Simulation summary

YZr5 (Amm2) was studied in r2SCAN, where its ρλ figure of merit along the worst transport axis equals 31.8 ×10⁻¹⁶ Ω m². Within r2SCAN, Ge2NdRh2 (I4/mmm) is found to have a ρλ figure of merit along the worst transport axis of 20.3 ×10⁻¹⁶ Ω m². LaPd2Sb2Zr (P-3m1) was studied in r2SCAN, where its ρλ figure of merit along the worst transport axis equals 104 ×10⁻¹⁶ Ω m². Within r2SCAN, GeIn2SiSr (P3m1) is found to have a ρλ figure of merit along the worst transport axis of 164 ×10⁻¹⁶ Ω m².